Simulation summary

With DFT-PBEsol, we obtain for CuPdBa2 (space group Amm2, orthorhombic) a mean density of states in a window of roughly ±0.2 eV centred on EF of 0.677 states/eV per atom, an average Fermi velocity of 4.067 10⁵ m/s, a Hill-averaged shear modulus GH of 13.37 GPa, a modulus of elasticity (Hill average) of 34.43 GPa, a direction-averaged Drude plasma frequency of 3.608 eV and a ρ × λ (directional average) of 18.74 10⁻¹⁶ Ω m². With r2SCAN+SOC, we obtain for Al3Ga2N3P2 (space group R3m, rhombohedral) (at 7.5 GPa) a mean density of states in a window of roughly ±0.2 eV centred on EF of 0.072 states/eV per atom. Calculations on ZrNb3N4 (space group I4/mmm) with SG4 yield a mean density of states in a window of roughly ±0.2 eV centred on EF of 0.465 states/eV per atom. With DFT-PBEsol, we obtain for HgPb2SeTe2 (space group Imm2, orthorhombic) a mean density of states in a window of roughly ±0.2 eV centred on EF of 0.330 states/eV per atom.